Simulation summary

a single Bi adatom supported on a WS2 monolayer sheet (unreacted with the surface) was studied in rev-vdW-DF2 (remark: the same calculation in r2SCAN+rVV10 missed its lab check), where its adsorption energy relative to the isolated gas-phase atom (positive = exothermic) equals 0.33 eV.
Within RPBE ΔSCF on r2SCAN+rVV10 geometries, a surface W atom (bonded to H and 10 W, and to C of the adsorbate; level with the adsorbate-free surface's top heavy atom) beside intact adsorbed (benzene)(1,3-cyclohexadiene)ruthenium on bare W(110) (coverage 0.88 per nm²) (remark: its lab check passed, but had no case like this; partly dissociated, with a bond stretched by over 18%) is found to have a W 4f7/2 core-level binding energy (CLBE, Fermi-level reference, aligned to one measured peak) of 31.12 eV and a ΔBE(W 4f7/2) vs. the substrate peak of -0.27 eV.
the reaction 1/2 [Cu(Me-amd)]2(g) + 7/6 [AlCl3]2(g) + 7/2 H2(g) → CuAl2(s) + 1/3 AlH2(Me-amd)(g) + 2/3 CH3CHNCH3(g) + 2/3 HCN(g) + 7 HCl(g) (Me-amd: N,N'-dimethylacetamidinate) was studied in ωB97M(2) with measured sublimation enthalpies and rev-vdW-DF2's formation energy of the solid (remark: the same calculation in ωB97M-V missed its lab check), where its ΔH(298 K) of reaction equals 8.90 eV.
the cleavage of the Si–N bond of the silicon nitride cluster model Si(NH2)2(OH)-NHSiH3 by H3PO4 in aqueous solution (3 further explicit waters, etchant at 1 mol/L, associative path) was studied in ωB97M-V/C-PCM//B3LYP-D4 (remark: this method missed its lab check; the change with temperature is unreliable; probably overstates the barrier, as another protonated group would leave first; ωB97M-V's Si-N barriers are far below those from measured etch rates), where its base-10 logarithm of the per-bond Eyring rate in s⁻¹ at 80 °C and an etchant concentration of 1 mol L⁻¹ equals 3.0 and its base-10 logarithm of the per-bond Eyring rate in s⁻¹ at 160 °C and an etchant concentration of 1 mol L⁻¹ equals 4.7.
Within r2SCAN ΔSCF on r2SCAN+rVV10 geometries, a Ga atom (in CH3Ga; bonded to C, and to 2 N and Ga of the surface) of reacted GaMe3 (split into CH3Ga (on Ga and N) and 2 × CH3 (on Ga)) on bare GaN(10-10) (coverage 1.01 per nm²) (remark: its lab check passed, but had no case like this; other products may be lower) is found to have a ΔBE(Ga 2p3/2) vs. the substrate peak of 1.56 eV, a ΔBE_initial(Ga 2p3/2) vs. substrate peak of 1.45 eV and a relaxation contribution to the Ga 2p3/2 chemical shift with respect to the substrate peak of 0.11 eV.
Within r2SCAN+rVV10, an unsupported 8-cation-layer (011) slab cleaved from ferroelectric o-ZrO2 (Pca21) (polar axis c, with 3 × (O added as a peroxide) on each face per 38 Å² cell) (remark: not checked against measurements) is found to have a vacuum level (VL) offset of the +P face with respect to the −P face of -1.04 eV.
Within transition-state theory on r2SCAN+rVV10, the ligand transfer F* + HCOOH → HCOO* + HF, which hands HCOO to a top Zn atom (originally bonded to 5 F) on ZnF2(110) (1.65 nm² cell) (remark: this method missed its lab check on barriers; the products lie above the transition state) is found to have a lg(k/s⁻¹) at 150 °C, reactant already adsorbed of 2.9, a lg(k/s⁻¹) at 250 °C, reactant already adsorbed of 4.6 and a lg(k/s⁻¹) at 350 °C, reactant already adsorbed of 5.7.
Within r2SCAN, the CsCl-type RuAl Σ3 (111)[1-10] symmetric tilt boundary with W replacing Al (6.49 solute atoms per nm²) (remark: the solute's site lies off the boundary plane) is found to have a shortest W-Ru contact of 2.55 angstrom, a shortest W-Al contact of 3.05 angstrom, a Bader-analysis charge state of the tungsten solute (negative = electrons gained) of 0.82 e and a change in grain boundary normal expansion with respect to the clean boundary of 0.16 angstrom.
A Cl atom (bonded to Cl) of intact adsorbed Cl2 on amorphous HfO2 with a surface fluorine density of 6.7 nm⁻² (coverage 0.84 per nm²) was studied in PBEsol ΔSCF on r2SCAN+rVV10 geometries (remark: not checked against measurements; one small patch, and a learned potential made the glass; the surface is metastable, as it has a lower form; less sure, as electrons probably drifted into a level that the hole pulls down), where its Cl 2p3/2 core-level shift with respect to Cl bound to another Cl in gaseous Cl2 equals -1.63 eV.
the gas-phase ligand exchange Si(CH3)3(N(CH3)2) + GeH4 → SiH(CH3)2(N(CH3)2) + GeH3CH3 was studied in PW6B95-D3(BJ)//ωB97X-D3(BJ) (remark: not checked against measurements), where its singlet TS enthalpy relative to isolated reactants (T = 298 K) equals 302.9 kJ mol⁻¹.
Within PBEsol ΔSCF on r2SCAN+rVV10 geometries, an O atom (bonded to 2 Si of the surface) of adsorbed atomic O on Cl/Si0.5Ge0.5(100)-(2×1) with two Cl per dimer, one on each atom (coverage 0.82 per nm²) (remark: one random arrangement of the alloy; a bond of the surface opens) is found to have an O 1s binding energy (referenced to the vacuum level of the adsorbate-free surface, calibrated to one measured line) of 537.12 eV.
Within PBE0-D3(BJ)//ωB97X-D3(BJ), the gas-phase abstraction Ni(EtCp)2 + OH → Ni(cyclo[C(CH2CH2)CHCHCHCH])(EtCp) + H2O (remark: the same calculation in ωB97M-V missed its lab check on transition metals' reaction enthalpies) is found to have an enthalpy change of the reaction at 298 K of -72.0 kJ mol⁻¹.